First-principles data

SevenNet-0 (machine-learned potential) run on HfNiSi2 (Pmn2_1, orthorhombic) finished: lowest optical phonon at the zone centre (negative if imaginary) = 83.77 cm⁻¹
MACE-MPA-0+D3(BJ) (machine-learned potential) run on HfSn2S6 (C2/m, monoclinic) finished: lowest optical phonon at the zone centre (negative if imaginary) = 44.51 cm⁻¹
PET-OMat-S (machine-learned potential) run on Cd2Hg2SSe2Te (Amm2) finished: lowest optical phonon at the zone centre (negative if imaginary) = 17.17 cm⁻¹
PET-OMat-S (machine-learned potential) run on V4Nb5 (I4/mmm) finished: lowest optical phonon at the zone centre (negative if imaginary) = 89.80 cm⁻¹